BMoTi (No. 63) was studied in PBEsol, where its logarithmically averaged phonon energy ħω_log equals 30.5 meV and its λep⟨(ħω)²⟩ equals 429 meV².
rhombohedral NaAsF6 (R-3) was studied in r2SCAN, where its volume per atom equals 13.5 A^3/atom.